First-principles data

O at an interstitial site in a-Ga₂O₃, site where the 0 charge state forms a peroxide anion, each O coordinated to two Ga, at 1.88 and 2.08 Å for one O and 1.88 and 2.01 Å for the other by DD-PBE0 (remark: a learned potential made the glass; not checked against measurements, and a related check on crystals missed; a single hole may be bound too weakly; one site in one model; a lower form of another sort isn't counted) => effective U parameter (correlation energy) -0.82 eV
O vacancy close to the interface between SiO₂ and the underlying Si₃N₄, layer: amorphous SiO₂, distance from interface 1: 0.4 Å, bonded atoms: 2 Si by TASK (remark: one site in one model; not converged with the cell's size; the same calculation in HSE06 missed its lab check) => effective correlation energy U_eff at charge state +1 -0.62 eV
O_i in a-In-Ga-O (In:Ga = 1:1), site whose q = 0 optimized structure is a peroxide, cation distances 1.92 Å (Ga) and 2.27 Å (In) for one O, 1.91 and 2.05 Å (both Ga) for the other by HSE06 (relaxed in HSE06) (remark: a learned potential made the glass; not checked against measurements, and a related check on crystals missed; one site in one model) => effective U parameter (correlation energy) -0.93 eV
interstitial O₂ in a-InGaZnO with In:Ga:Zn = 3:2:1, site bordering a void, molecular O₂ with S = 1 for q = 0, O–In bond length 2.63 Å, other O without metal bonds by HISS (remark: a learned potential made the glass; not checked against measurements, and a related check on crystals missed; one site in one model) => effective U parameter (correlation energy) 1.03 eV
N on O's site in amorphous In-Ga-Zn oxide (In:Ga:Zn = 4:1:1), at an O site originally bonded to In at 2.14 Å, In at 2.18 Å, In at 2.24 Å, In at 2.40 Å by HSE06 (relaxed in HSE06) (remark: a learned potential made the glass; not checked against measurements, and a related check on crystals missed; one site in one model) => effective U parameter (correlation energy) 0.00 eV
interstitial O₂ in a-InGaZnO with In:Ga:Zn = 3:1:1, at a void-edge site hosting molecular O₂ (S = 1) at q = 0, neither O coordinated to a metal by HISS (remark: a learned potential made the glass; not checked against measurements, and a related check on crystals missed; one site in one model; includes a lasting rearrangement of the glass) => effective U parameter (correlation energy) 0.49 eV
vacant O site near the boundary between Al₂O₃ and Al₀.₂₅Ga₀.₇₅N(0001), 4.8 Å into amorphous Al₂O₃ from interface 1 (Ga face, (0001), of Al₀.₂₅Ga₀.₇₅N), site bonded to 3 Al by HSE06 (remark: one site in one model; a nearby site is lower; a lower state of another sort isn't counted; not converged with the cell's size; a lower structure may be missing; this method missed its lab check) => effective correlation energy U_eff at charge state +1 0.13 eV
interstitial H near the Si₄O₅N₂/Si(001) interface, 0.9 Å into the Si from interface 1, bonded to 1 N at charge +1, bonded to 1 Si at charge -1 by HSE06 (remark: one site in one model; a lower state of another sort isn't counted; its depth differs with its charge; this method missed its lab check) => effective correlation energy U_eff at charge state 0 -1.41 eV
near-interface H interstitial at coherently strained Al₀.₂₅Ga₀.₇₅N on GaN(0001), 5.0 Å into the Al0.25Ga0.75N from interface 1, the Ga face, (0001), of GaN against Al0.25Ga0.75N, bonded to 1 N at charge +1, bonded to 1 Al + 2 Ga at charge -1 by TASK (remark: one site in one model; the same calculation in HSE06 missed its lab check) => effective correlation energy U_eff at charge state 0 -1.85 eV
an interstitial O2 molecule in amorphous InGaZnO4 (cooled at 3 K/ps), at a site beside a void where it rests at charge 0 as a triplet O2 molecule, with O bonded to no metal, and O bonded to no metal by r2SCAN (remark: a learned potential made the glass; not checked against measurements, and a related check on crystals missed; one site in one model) => effective U parameter (correlation energy) 0.34 eV
peroxide defect formed by hole self-trapping (charge state +2) in a-In₂O₃, on atoms up to a few Å from a valence-band-edge O atom initially bound to In (2.09 Å), In (2.15 Å) and In (2.25 Å) by HSE06 (relaxed in HSE06) (remark: a learned potential made the glass; not checked against measurements, and a related check on crystals missed; one site in one model; includes a lasting rearrangement of the glass) => effective U parameter (correlation energy) -0.61 eV
Ge dangling bond back-bonded to three Ge atoms near the Al₂O₃/Ge(001) interface, depth 0.5 Å in the Ge, lower (001) face against Al₂O₃, interface 2 by TASK (remark: one site in one model; the same calculation in HSE06 failed its lab check on Si and SiC) => effective correlation energy U_eff at charge state 0 0.60 eV
N_O defect in a-In-Ga-O (In/Ga = 1/2), 4-fold O site, pre-defect Ga–O distances 1.88/1.94/2.03/2.07 Å by r2SCAN (remark: a learned potential made the glass; not checked against measurements, and a related check on crystals missed; a single hole may be bound too weakly; one site in one model) => effective U parameter (correlation energy) -0.14 eV
interstitial H near the Si₀.₇₅Ge₀.₂₅/Si(001) interface, with the Si₀.₇₅Ge₀.₂₅ pseudomorphic, Si₀.₇₅Ge₀.₂₅ side of interface 1, 8.3 Å in, coordinated by 2 Si when charged +1 and by 1 Si when charged -1 by HISS (remark: one site in one model; the same calculation in HSE06 missed its lab check) => effective correlation energy U_eff at charge state 0 -0.48 eV
a C dangling bond (backed by three Si) near the interface of nitrided SiO2 on the polar faces of 4H-SiC, 1.0 Å into the 4H-SiC from interface 2, the C face, (000-1), of 4H-SiC against nitrided SiO2 by TASK (remark: one site in one model; the same calculation in HSE06 failed its lab check) => effective correlation energy U_eff at charge state 0 1.69 eV
near-interfacial V_O in an amorphous ZrO₂/Al₂O₃ bilayer, both layers amorphous, layer: amorphous ZrO₂, distance from interface 1: 4.2 Å, bonded atoms: 3 Zr by r2SCAN (remark: one site in one model; a nearby site is lower; a lower state of another sort isn't counted; a lower structure may be missing; the same calculation in HSE06 missed its lab check) => effective correlation energy U_eff at charge state +1 0.26 eV
interstitial H near the interface of amorphous Al2O3 on β-Ga2O3(-201), site in a-Al₂O₃ at 5.3 Å from interface no. 1, bound to 1 O in the +1 state and to 2 Al in the -1 state by r2SCAN (remark: one site in one model; the same calculation in HSE06 missed its lab check) => effective correlation energy U_eff at charge state 0 -3.85 eV
O-O dimer formed by self-trapped holes (peroxide, defect charge +2) in an amorphous oxide with cation ratio In:Ga:Zn = 1:3:6, within a few Å of an O site at EV, original Zn–O bond distances 1.93/2.02/2.03/2.13 Å by r2SCAN (remark: a learned potential made the glass; not checked against measurements, and a related check on crystals missed; a single hole may be bound too weakly; one site in one model; includes a lasting rearrangement of the glass; a lower form of another sort isn't counted; the holes would rather be in the valence band) => effective U parameter (correlation energy) -0.61 eV
N on O's site in amorphous In-Ga oxide (In:Ga = 3:1), at an O site originally bonded to In at 2.13 Å, In at 2.21 Å, In at 2.31 Å, In at 2.64 Å by HSE06 (remark: a learned potential made the glass; not checked against measurements, and a related check on crystals missed; a single hole may be bound too weakly; one site in one model) => effective U parameter (correlation energy) 0.56 eV
interstitial H near the interface of Hf0.5Zr0.5O2/SiO2 on Si(001), 1.5 Å into the amorphous Hf0.5Zr0.5O2 from interface 3, the second interface of SiO2 with Hf0.5Zr0.5O2, bonded to 1 O at charge +1, bonded to 1 Hf at charge -1 by r2SCAN (remark: one site in one model; the same calculation in HSE06 missed its lab check) => effective correlation energy U_eff at charge state 0 -2.61 eV
O interstitial in 1:4:1 (In:Ga:Zn) amorphous In-Ga-Zn oxide, at a site where it rests at charge 0 as a peroxide ion, with O bonded to Ga at 1.85 Å, and O bonded to Ga at 1.87 Å, Ga at 2.26 Å by r2SCAN (remark: a learned potential made the glass; not checked against measurements, and a related check on crystals missed; a single hole may be bound too weakly; one site in one model; includes a lasting rearrangement of the glass; a lower form of another sort isn't counted) => effective U parameter (correlation energy) -0.75 eV
molecular O₂ interstitial defect in amorphous InZnO (In/Zn = 2/1), at a void-edge site hosting molecular O₂ (S = 1) at q = 0, neither O coordinated to a metal by HSE06 (remark: a learned potential made the glass; not checked against measurements, and a related check on crystals missed; one site in one model) => effective U parameter (correlation energy) 0.23 eV
O interstitial in 5:1:3 (In:Ga:Zn) amorphous In-Ga-Zn oxide, at a site where it rests at charge 0 as a peroxide ion, with O bonded to Zn at 2.02 Å, Zn at 2.10 Å, In at 2.23 Å, and O bonded to Zn at 2.00 Å, In at 2.31 Å by HSE06 (remark: a learned potential made the glass; not checked against measurements, and a related check on crystals missed; a single hole may be bound too weakly; one site in one model) => effective U parameter (correlation energy) -0.34 eV
silicon vacancy close to the Si(110)/SiO₂ interface, 4.7 Å from interface 1 into the Si, bonded to 4 Si atoms by r2SCAN (remark: one site in one model; a nearby site is lower; a lower state of another sort isn't counted; the same calculation in HSE06 missed its lab check) => effective correlation energy U_eff at charge state +1 0.07 eV, effective correlation energy U_eff at charge state 0 0.74 eV